First-principles data

- AlCl3 (space group C2/m), -1.5% biaxial strain in the (001) plane: PBE+D3(BJ) strain energy E_s 3.301 meV per atom, average in-plane stress (tensile positive) -1.531 GPa
- Pd₃Ag₃Sn₂ (space group Pmm2), (100) plane strained biaxially by -2.4%: r2SCAN meta-GGA (remark: doubtful) strain energy E_s 11.09 meV per atom
- MoW₂O₉ (space group Cmmm), under uniaxial strain of +3% in the [001] direction: r2SCAN meta-GGA strain energy E_s 22.12 meV per atom, uniaxial stress (tension positive) 15.11 GPa
- BaTi₂O₅ (space group C2), (100) plane strained biaxially by -3.6%: PET-OMat-S+D3(BJ) (machine-learned potential) strain energy E_s 26.04 meV per atom, average in-plane stress (tensile positive) -9.867 GPa
- anti-K2NiF4-type Ca₄Bi₂O, under uniaxial strain of -3% in the [001] direction: PBE+D3(BJ) strain energy E_s 6.367 meV per atom, uniaxial stress (tension positive) -2.679 GPa
- Ge3Si5 (space group P3m1), -3% biaxial strain in the (0001) plane, other dimensions held: MACE-MPA-0 (machine-learned potential) strain energy E_s 26.16 meV per atom, average in-plane stress (tensile positive) -6.889 GPa
- rutile GeO₂ (space group P4₂/mnm), (001) plane strained biaxially by -1%: r2SCAN meta-GGA strain energy E_s 2.588 meV per atom, average in-plane stress (tensile positive) -4.393 GPa
- Ni2GeSi (space group P21/m), +2.4% biaxial strain in the (001) plane: MACE-MPA-0 (machine-learned potential) strain energy E_s 9.084 meV per atom, average in-plane stress (tensile positive) 4.532 GPa
- Sn2STe (space group Pm), +1.5% biaxial strain in the (010) plane: DFT (PBEsol) strain energy E_s 2.074 meV per atom, average in-plane stress (tensile positive) 0.832 GPa
- Sn3PbS2Se2, sheet, +3% biaxial strain in its plane: DFT (PBE) strain energy E_s 10.95 meV per atom, average in-plane stress (tensile positive) 1.153 N/m
- Na₄H₃F (space group Pm3̄m), ε = +1% along [110], all other strain components zero: rev-vdW-DF2 strain energy E_s 0.251 meV per atom, uniaxial stress (tension positive) 0.577 GPa
- Zn₂Hg₂Se₃Te (space group Pm), under uniaxial strain of +2.4% in the [100] direction: Stillinger-Weber (force field) strain energy E_s 3.387 meV per atom, uniaxial stress (tension positive) 1.725 GPa
- In2TeS (space group Ima2), +1.2% biaxial strain in the (001) plane: DFT (PBEsol) strain energy E_s 1.298 meV per atom, average in-plane stress (tensile positive) 0.617 GPa
- L11 CoPt (space group R-3m), -4.5% uniaxial strain along [0001]: MEAM (force field) strain energy E_s 20.68 meV per atom, uniaxial stress (tension positive) -10.68 GPa
- ZrWTi2N4 (space group P-3m1), +4.5% shear strain between [1-100] and [11-20]: SevenNet-l3i5 (machine-learned potential) strain energy E_s 7.541 meV per atom, shear stress component 4.943 GPa
- MoSeTe (space group P6̄m2), (0001) plane strained biaxially by +0.75%: rev-vdW-DF2 strain energy E_s 1.332 meV per atom, average in-plane stress (tensile positive) 1.303 GPa
- W₂MoSi₆ (space group C222), (001) plane strained biaxially by +1.6%: PET-MAD-S 1.6 (machine-learned potential) strain energy E_s 8.148 meV per atom, average in-plane stress (tensile positive) 5.960 GPa
- soda niter (NaNO₃), (0001) plane strained biaxially by -3%: r2SCAN meta-GGA strain energy E_s 6.029 meV per atom, average in-plane stress (tensile positive) -2.339 GPa
- Ti₃SnO₈ (space group C2/m), biaxially strained by +2.4% in the (001) plane, cell otherwise fixed: DFT-LDA (remark: doubtful) strain energy E_s 18.89 meV per atom
- TiCo2Be (space group Fm-3m), +2.25% biaxial strain in the (110) plane, other dimensions held: PET-OMat-S (machine-learned potential) strain energy E_s 14.04 meV per atom, average in-plane stress (tensile positive) 8.691 GPa
- RuCuAl2 (space group P4/mmm), -2% biaxial strain in the (100) plane: PET-OMat-S (machine-learned potential) strain energy E_s 8.677 meV per atom, average in-plane stress (tensile positive) -5.293 GPa
- MnFeGe₂ (space group P2₁), under uniaxial strain of -0.8% in the [100] direction: PET-OMat-S (machine-learned potential) strain energy E_s 0.464 meV per atom, uniaxial stress (tension positive) -1.417 GPa
- WMoO₆ (space group P4mm), (001) plane strained biaxially by +2.4%: PET-OMat-S (machine-learned potential) strain energy E_s 21.42 meV per atom, average in-plane stress (tensile positive) 10.05 GPa
- rocksalt ZrN (space group Fm3̄m), (001) plane strained biaxially by +3%: PET-MAD-S 1.6 (machine-learned potential) strain energy E_s 32.87 meV per atom, average in-plane stress (tensile positive) 13.61 GPa